r2SCAN with HSE06's opening predicts that a-SiO2/largely crystalline HfO2 with a mixed GaO_x–GeO_x layer (75% Ga, 25% Ge) (remark: a learned potential made the glass) has a theoretical band gap Eg of the slab of 4.802 eV. r2SCAN with HSE06's opening predicts that a-SiO2/largely crystalline HfO2 with a mixed TeO_x–ZrO_x layer (75% Te, 25% Zr) (remark: a learned potential made the glass) has a theoretical band gap Eg of the slab of 4.146 eV. r2SCAN with HSE06's opening gives amorphous SiO2/largely crystalline HfO2 with an oxide layer of 75% Ge and 25% Sr (remark: a learned potential made the glass) a theoretical band gap Eg of the slab of 4.693 eV. r2SCAN with HSE06's opening gives a-SiO2/largely crystalline HfO2 with a mixed LaO_x–RbO_x layer (75% La, 25% Rb) (remark: a learned potential made the glass) a theoretical band gap Eg of the slab of 4.717 eV. r2SCAN with HSE06's opening gives a-SiO2/largely crystalline HfO2 with a mixed SmO_x–RbO_x layer (75% Sm, 25% Rb) (remark: a learned potential made the glass; 4f levels left out) a theoretical band gap Eg of the slab of 4.779 eV. r2SCAN with HSE06's opening predicts that amorphous SiO2/largely crystalline HfO2 with an oxide layer of 50% W and 50% Yb, at 10.9×10¹⁴ cations/cm² (remark: a learned potential made the glass; this method failed its lab check; 4f levels left out) has a theoretical band gap Eg of the slab of 3.575 eV. r2SCAN with HSE06's opening gives a-SiO2/largely crystalline HfO2 with a mixed CeO_x–InO_x layer (50% Ce, 50% In) (remark: a learned potential made the glass) a theoretical band gap Eg of the slab of 2.671 eV. r2SCAN with HSE06's opening predicts that a-SiO2/largely crystalline HfO2 with a mixed GaO_x–PrO_x layer (75% Ga, 25% Pr) (remark: a learned potential made the glass; 4f levels left out) has a theoretical band gap Eg of the slab of 4.915 eV. r2SCAN with HSE06's opening predicts that amorphous SiO2/largely crystalline HfO2 with a mixed oxide layer of 50% Nb and 50% Sc at 10.9×10¹⁴ cations/cm² (remark: a learned potential made the glass; this method failed its lab check) has a theoretical band gap Eg of the slab of 4.270 eV. r2SCAN with HSE06's opening gives a-SiO2/largely crystalline HfO2 with a mixed GdO_x–ZrO_x layer (50% Gd, 50% Zr) (remark: a learned potential made the glass; 4f levels left out) a theoretical band gap Eg of the slab of 5.046 eV. r2SCAN with HSE06's opening gives amorphous SiO2/largely crystalline HfO2 with an oxide layer of 75% Lu and 25% Gd (remark: a learned potential made the glass; 4f levels left out) a theoretical band gap Eg of the slab of 5.052 eV. r2SCAN with HSE06's opening gives SiO2(amorphous)/HfO2(largely crystalline) with a layer of BiO_x (remark: a learned potential made the glass) a theoretical band gap Eg of the slab of 4.107 eV. r2SCAN with HSE06's opening predicts that a-SiO2/largely crystalline HfO2 with a mixed InO_x–GeO_x layer (75% In, 25% Ge) (remark: a learned potential made the glass) has a theoretical band gap Eg of the slab of 3.999 eV. r2SCAN with HSE06's opening gives amorphous SiO2/largely crystalline HfO2 with an oxide layer of 75% Ga and 25% Ti (remark: a learned potential made the glass) a theoretical band gap Eg of the slab of 4.525 eV. r2SCAN with HSE06's opening predicts that a-SiO2/largely crystalline HfO2 with a mixed RbO_x–GaO_x layer (75% Rb, 25% Ga) (remark: a learned potential made the glass) has a theoretical band gap Eg of the slab of 4.183 eV. r2SCAN with HSE06's opening gives a-SiO2/largely crystalline HfO2 with a mixed BO_x–VO_x layer (50% B, 50% V) (remark: a learned potential made the glass) a theoretical band gap Eg of the slab of 3.196 eV. r2SCAN with HSE06's opening predicts that amorphous SiO2/largely crystalline HfO2 with an oxide layer of 75% In and 25% Ca (remark: a learned potential made the glass) has a theoretical band gap Eg of the slab of 3.948 eV. r2SCAN with HSE06's opening predicts that amorphous SiO2/largely crystalline HfO2 with an oxide layer of 75% Ba and 25% Lu (remark: a learned potential made the glass) has a theoretical band gap Eg of the slab of 4.782 eV. r2SCAN with HSE06's opening predicts that amorphous SiO2/largely crystalline HfO2 carrying 3.6×10¹⁴ cations/cm² of Be oxide as a layer (remark: a learned potential made the glass; this method failed its lab check) has a theoretical band gap Eg of the slab of 5.084 eV. r2SCAN with HSE06's opening predicts that a-SiO2/largely crystalline HfO2 with a mixed AlO_x–WO_x layer (75% Al, 25% W) (remark: a learned potential made the glass) has a theoretical band gap Eg of the slab of 4.155 eV. r2SCAN with HSE06's opening predicts that a-SiO2/largely crystalline HfO2 with a mixed SnO_x–LuO_x layer (75% Sn, 25% Lu) (remark: a learned potential made the glass) has a theoretical band gap Eg of the slab of 3.706 eV. r2SCAN with HSE06's opening predicts that amorphous SiO2/largely crystalline HfO2 with an oxide layer of 50% Mg and 50% Sc, at 10.9×10¹⁴ cations/cm² (remark: a learned potential made the glass; this method failed its lab check) has a theoretical band gap Eg of the slab of 5.029 eV. r2SCAN with HSE06's opening gives a-SiO2/largely crystalline HfO2 with a mixed CeO_x–TcO_x layer (75% Ce, 25% Tc) (remark: a learned potential made the glass) a theoretical band gap Eg of the slab of 1.938 eV. r2SCAN with HSE06's opening predicts that a-SiO2/largely crystalline HfO2 with a mixed InO_x–SrO_x layer (50% In, 50% Sr) (remark: a learned potential made the glass) has a theoretical band gap Eg of the slab of 4.165 eV.